Calculations on NiGeSe (space group P213, No. 198) with r²SCAN+rVV10 yield a D_calc of 7.23 g/cm^3, a decomposition energy (negative if stable) of 32 meV/atom, a cohesive energy Ec of 4.21 eV per atom and a density of states at the Fermi level of 0.11 per eV per atom.
With r²SCAN+rVV10, we obtain for ZrHfSe4S2 (space group Pm, No. 6) a D_calc of 5.99 g/cm^3, a decomposition energy (negative if stable) of 0 meV/atom and a cohesive energy Ec of 5.00 eV per atom.
Calculations on Sr2Bi2CuO6 (space group I4/mmm) with r²SCAN yield a D_calc of 7.41 g/cm^3, a decomposition energy (negative if stable) of 109 meV/atom, a cohesive energy Ec of 4.42 eV per atom and a density of states at the Fermi level of 0.15 per eV per atom. When Sr2Bi2CuO6 (Bi2201) is measured, the density is 7.05 g/cm³ (maximum density of ceramics, approximate).
Calculations on the rubidium yttrium copper sulfide RbY2CuS4 (space group Cmcm, No. 63) with r²SCAN+rVV10 yield a D_calc of 4.10 g/cm^3, a decomposition energy (negative if stable) of -24 meV/atom and a cohesive energy Ec of 5.18 eV per atom.